Simulation summary

TS2 (Ge–O bond cleavage, GeO2 model cluster Ge(OH)3-OGe(OH)3, aqueous F⁻ etchant), 6 further explicit waters, etchant at 1 mol/L, associative path; at this point: Ge-O breaks
functional: B3LYP-D4/C-PCM
interatomic distance r(Ge-O) for the bond to the departing group: 2.716 Å
abs(ν_imag): 83 1/cm